crystal & system & theory & remark & result \\
\hline
amorphous In-Ga-Zn oxide (In:Ga:Zn = 1:3:6) & Zn atom (bonded to 4 O; 2.40 Å from the defect) at an O vacancy (charge +2; the missing O was bonded to 1 Ga and 3 Zn; nearest metals Ga at 2.1 Å, Zn at 2.4 Å, Zn at 2.4 Å, Zn at 2.6 Å and Zn at 2.9 Å) & r2SCAN & not checked against measurements; a learned potential made the glass; includes a lasting rearrangement of the glass; without the cell's charged background, about 0.2 eV higher per unit of positive charge; with the core hole its sign may differ & Zn 1s BE shift (initial state only) vs. mean Zn BE of the defect-free film 0.03 eV; ΔEB(Zn 1s, initial state) with respect to the same site in the defect-free cell -0.10 eV \\
underdense amorphous InGaZnO4 of density 5.53 g/cm³ & Zn atom (bonded to 4 O; 3.19 Å from the defect) at an O vacancy holding one H (charge +1; as H on metal; the missing O was bonded to 1 In, 1 Ga and 1 Zn; nearest metals Zn at 1.9 Å, In at 2.1 Å, Ga at 2.7 Å, Zn at 3.4 Å and Zn at 3.4 Å) & r2SCAN & not checked against measurements; a learned potential made the glass; includes a lasting rearrangement of the glass; without the cell's charged background, about 0.2 eV higher per unit of positive charge; with the core hole its sign may differ & Zn 1s BE shift (initial state only) vs. mean Zn BE of the defect-free film 0.12 eV; ΔEB(Zn 1s, initial state) with respect to the same site in the defect-free cell 0.04 eV \\
amorphous indium zinc oxide with an atomic In:Zn ratio of 1:2 & Zn atom (bonded to 5 O; to 4 O without the defect; 3.87 Å from the defect) at an O vacancy (charge 0; the missing O was bonded to 1 In and 3 Zn; nearest metals In at 1.9 Å, Zn at 2.0 Å, Zn at 2.5 Å, Zn at 2.6 Å and Zn at 3.3 Å) & r2SCAN & not checked against measurements; a learned potential made the glass; the structure isn't a minimum in HSE06; includes a lasting rearrangement of the glass; with the core hole its sign may differ & Zn 1s BE shift (initial state only) vs. mean Zn BE of the defect-free film 0.21 eV; ΔEB(Zn 1s, initial state) with respect to the same site in the defect-free cell 0.20 eV \\
amorphous indium zinc oxide with an atomic In:Zn ratio of 5:1 & Zn atom (bonded to 4 O; 3.55 Å from the defect) at an O vacancy holding one H (charge +1; as H on metal; the missing O was bonded to 4 In and 1 Zn; nearest metals Zn at 1.9 Å, In at 2.4 Å, In at 2.6 Å, In at 2.8 Å and In at 2.8 Å) & r2SCAN & not checked against measurements; a learned potential made the glass; without the cell's charged background, about 0.2 eV higher per unit of positive charge; with the core hole its sign may differ & Zn 1s BE shift (initial state only) vs. mean Zn BE of the defect-free film 0.07 eV; ΔEB(Zn 1s, initial state) with respect to the same site in the defect-free cell 0.23 eV \\
amorphous In-Ga-Zn oxide (In:Ga:Zn = 5:1:6) & Zn atom (neighbours O at 1.98, 2.02, 2.03, 2.10 and 2.25 Å; nearest metal Zn at 2.92 Å), defect-free, quenched sample 1 & r2SCAN & not checked against measurements; a learned potential made the glass & Zn 1s BE shift (initial state only) vs. mean Zn BE of the defect-free film -0.29 eV \\
amorphous indium zinc oxide with an atomic In:Zn ratio of 2:1 & Zn atom (bonded to 4 O; to 5 O without the defect; 2.76 Å from the defect) at interstitial H (charge +1; as a hydroxyl; nearest metals In at 2.6 Å, In at 2.6 Å, Zn at 2.7 Å, Zn at 2.8 Å and Zn at 3.0 Å) & r2SCAN & not checked against measurements; a learned potential made the glass; includes a lasting rearrangement of the glass; without the cell's charged background, about 0.2 eV higher per unit of positive charge; with the core hole its sign may differ & Zn 1s BE shift (initial state only) vs. mean Zn BE of the defect-free film -0.13 eV; ΔEB(Zn 1s, initial state) with respect to the same site in the defect-free cell 0.06 eV \\
a-In–Ga–Zn–O with cation ratio In:Ga:Zn = 4:2:3 & Zn atom (bonded to 4 O; 3.09 Å from the defect) at an O vacancy (charge +2; the missing O was bonded to 2 In and 1 Zn; nearest metals Zn at 2.0 Å, In at 2.4 Å, In at 2.6 Å, In at 3.1 Å and Zn at 3.1 Å) & r2SCAN & not checked against measurements; a learned potential made the glass; without the cell's charged background, about 0.2 eV higher per unit of positive charge; with the core hole its sign may differ & Zn 1s BE shift (initial state only) vs. mean Zn BE of the defect-free film -0.03 eV; ΔEB(Zn 1s, initial state) with respect to the same site in the defect-free cell 0.29 eV \\
amorphous gallium zinc oxide with an atomic Ga:Zn ratio of 1:2 & Zn atom (bonded to 4 O; 3.85 Å from the defect) at an O vacancy holding one H (charge +1; as H on metal; the missing O was bonded to 2 Ga and 1 Zn; nearest metals Ga at 1.7 Å, Zn at 2.9 Å, Ga at 3.0 Å, Zn at 3.4 Å and Zn at 3.4 Å) & r2SCAN & not checked against measurements; a learned potential made the glass; without the cell's charged background, about 0.2 eV higher per unit of positive charge; with the core hole its sign may differ & Zn 1s BE shift (initial state only) vs. mean Zn BE of the defect-free film -0.19 eV; ΔEB(Zn 1s, initial state) with respect to the same site in the defect-free cell -0.33 eV \\
amorphous In-Ga-Zn oxide (In:Ga:Zn = 2:1:2) & Zn atom (neighbours O at 2.05, 2.09, 2.10, 2.18 and 2.20 Å; nearest metal Zn at 3.00 Å), defect-free, quenched sample 2 & r2SCAN & not checked against measurements; a learned potential made the glass & Zn 1s BE shift (initial state only) vs. mean Zn BE of the defect-free film 0.31 eV \\
a-In–Ga–Zn–O with cation ratio In:Ga:Zn = 1:1:4 & Zn atom (bonded to 4 O; 2.27 Å from the defect) at an O vacancy holding two H (charge +2; as one H on metal and a hydroxyl; the missing O was bonded to 1 Ga and 2 Zn; nearest metals Ga at 1.8 Å, Zn at 1.9 Å, Zn at 2.9 Å, Ga at 3.3 Å and Zn at 3.4 Å) & r2SCAN & not checked against measurements; a learned potential made the glass; without the cell's charged background, about 0.2 eV higher per unit of positive charge; with the core hole its sign may differ & Zn 1s BE shift (initial state only) vs. mean Zn BE of the defect-free film 0.37 eV; ΔEB(Zn 1s, initial state) with respect to the same site in the defect-free cell 0.65 eV \\
amorphous In-Ga-Zn oxide (In:Ga:Zn = 2:1:1) & Zn atom (bonded to 6 O; to 4 O without the defect; 3.81 Å from the defect) at an O vacancy holding one H (charge +1; as H on metal; the missing O was bonded to 3 In and 1 Zn; nearest metals Zn at 1.9 Å, In at 2.2 Å, In at 2.4 Å, In at 2.6 Å and In at 3.5 Å) & r2SCAN & not checked against measurements; a learned potential made the glass; without the cell's charged background, about 0.2 eV higher per unit of positive charge; with the core hole its sign may differ & Zn 1s BE shift (initial state only) vs. mean Zn BE of the defect-free film -0.10 eV; ΔEB(Zn 1s, initial state) with respect to the same site in the defect-free cell -0.27 eV \\